First-principles data

Within RPBE, diffusion of the interstitial H along the (111) twin boundary in MnP-type NiSi (remark: not checked against measurements) is found to have an E_seg relative to the same defect in bulk NiSi (negative = bound) of -0.71 eV.